Calculations on Au2MgZn (P4/mmm) with DFT (LDA) yield a volume of 15.8 Å3/atom. With SevenNet-l3i5 (machine-learned potential), we obtain for BaLaNi₂Sb₂ (P-3m1) a formation enthalpy of -0.78 eV/atom.